First-principles data

1. intermetallic Ag₂Ni₅ [No. 139]: DFT-PBEsol (remark: without LO-TO splitting) highest Γ-point phonon frequency 277 cm^-1
2. yttrium iridium aluminum silicide (YIrAl₄Si₂) [No. 123]: DFT-r2SCAN crystal density 5.231 g/cm^3, mean nearest-neighbor separation 2.527 Å, unit-cell parameter a 4.174 Å, length of lattice vector c 8.114 Å, Y-site bond length averaged over the 16 nearest neighbours 3.288 Å
3. CdHgSSe [No. 156]: DFT-PBEsol Voigt–Reuss–Hill shear modulus 15.12 GPa, aggregate Young's modulus Y (VRH) 41.58 GPa, elastic stiffness c11 76.46 GPa, elastic stiffness c12 48.07 GPa, elastic stiffness c13 40.63 GPa, elastic stiffness c33 87.48 GPa
4. SrCaPb₂TeS₃ [No. 6], at the lattice parameters of SrCaSn₂TeS₃: DFT-HSE06 calculated E_g^dir 2.267 eV